{"formula": "Cs2CuHS2", "sg": "P21/m, no. 11", "xc": "r2SCAN+rVV10", "D_calc [g cm⁻³]": 3.52, "E_hull (compound itself excluded from the hull) [meV/atom]": 35, "cohesion energy [eV atom⁻¹]": 3.26}
{"formula": "LiYTe2", "sg": "P3m1, no. 156", "xc": "r2SCAN+rVV10", "D_calc [g cm⁻³]": 4.67, "E_hull (compound itself excluded from the hull) [meV/atom]": 29, "cohesion energy [eV atom⁻¹]": 4.24}
{"formula": "dysprosium aluminate", "sg": "R-3c, no. 167", "xc": "r²SCAN", "D_calc [g cm⁻³]": 7.85, "E_hull (compound itself excluded from the hull) [meV/atom]": 25, "experimental value": "DyAlO3 (perovskite, Pnma): density 7.702 g/cm³ (from unit-cell volume)"}
{"formula": "MoSeBr", "sg": "F-43m, no. 216", "xc": "r2SCAN+rVV10", "D_calc [g cm⁻³]": 6.44, "E_hull (compound itself excluded from the hull) [meV/atom]": 11, "cohesion energy [eV atom⁻¹]": 4.15}
{"formula": "cesium niobate", "sg": "P-1, no. 2", "xc": "r2SCAN+rVV10", "D_calc [g cm⁻³]": 4.64, "cohesion energy [eV atom⁻¹]": 5.98}
{"formula": "Pu2Ni2Sn", "sg": "P4/mbm", "xc": "r²SCAN", "D_calc [g cm⁻³]": 12.13, "E_hull (compound itself excluded from the hull) [meV/atom]": 33, "cohesion energy [eV atom⁻¹]": 4.21, "DOS(EF) [per eV per atom]": 1.31}
{"formula": "BaIr2Sn2", "sg": "P4/nmm, no. 129", "xc": "PBE", "D_calc [g cm⁻³]": 10.62, "cohesion energy [eV atom⁻¹]": 4.99, "DOS(EF) [per eV per atom]": 0.57}
{"formula": "BaY2IrPt", "sg": "Pmmn, no. 59", "xc": "r2SCAN+rVV10", "D_calc [g cm⁻³]": 8.14, "cohesion energy [eV atom⁻¹]": 5.72}
{"formula": "BaPdAl", "sg": "Cmcm, no. 63", "xc": "r²SCAN", "D_calc [g cm⁻³]": 6.16, "E_hull (compound itself excluded from the hull) [meV/atom]": 85, "cohesion energy [eV atom⁻¹]": 3.80, "DOS(EF) [per eV per atom]": 0.69}
{"formula": "KLaTe2", "sg": "R-3m, no. 166", "xc": "r2SCAN+rVV10", "D_calc [g cm⁻³]": 4.69, "E_hull (compound itself excluded from the hull) [meV/atom]": -90, "cohesion energy [eV atom⁻¹]": 4.28}
{"formula": "Hf2GaSb3", "sg": "P-4m2", "xc": "r²SCAN", "D_calc [g cm⁻³]": 9.91, "E_hull (compound itself excluded from the hull) [meV/atom]": -18, "cohesion energy [eV atom⁻¹]": 4.38, "DOS(EF) [per eV per atom]": 0.34}
{"formula": "half-Heusler HoNiSb", "xc": "r²SCAN", "D_calc [g cm⁻³]": 9.22, "E_hull (compound itself excluded from the hull) [meV/atom]": -101}
{"formula": "CeTh3", "sg": "Pm-3m", "xc": "PBE", "D_calc [g cm⁻³]": 11.19, "E_hull (compound itself excluded from the hull) [meV/atom]": 4, "cohesion energy [eV atom⁻¹]": 5.81, "DOS(EF) [per eV per atom]": 1.69}
{"formula": "K3WP3", "sg": "Cmce, no. 64", "xc": "r2SCAN+rVV10", "D_calc [g cm⁻³]": 3.18, "E_hull (compound itself excluded from the hull) [meV/atom]": 107, "cohesion energy [eV atom⁻¹]": 3.54, "DOS(EF) [per eV per atom]": 0.18}
{"formula": "Cs2Ru3Rh3P5", "sg": "Imm2, no. 44", "xc": "r2SCAN+rVV10", "D_calc [g cm⁻³]": 6.52, "E_hull (compound itself excluded from the hull) [meV/atom]": 61, "cohesion energy [eV atom⁻¹]": 5.11, "DOS(EF) [per eV per atom]": 0.44}
{"formula": "YScGe3S", "sg": "Cmcm", "xc": "r²SCAN", "D_calc [g cm⁻³]": 5.40, "E_hull (compound itself excluded from the hull) [meV/atom]": 48, "cohesion energy [eV atom⁻¹]": 4.83, "DOS(EF) [per eV per atom]": 0.40}